Calculated properties

Formula & Case & Method & Magnetic ions' share of the states at the poorer edge of the gap by DMFT, taken as 0 if there is no gap or a wide band sets it [%] \\
\hline
A15 Nb3Cr & double counting: fixed, bands: pbesol, kelvin: 600 & PBEsol+DMFT at 600 K with a fixed double counting & 0.00 \\